* OH-covered m-HfO2(-111) with 2.3 nm⁻² on-top and 2.3 nm⁻² bridge-bonded OH, after one-for-one Cl-for-OH exchange of 3.1 OH nm⁻², cell area 1.31 nm²: r²SCAN+rVV10 (remark: from a provisional projection) mean ICOHP of the intact back bonds to O before the modification (surface Hf bonded to 1 Cl of the added atoms) -4.31 eV, mean ICOHP of the intact back bonds to O after the modification (surface Hf bonded to 1 Cl of the added atoms) -4.42 eV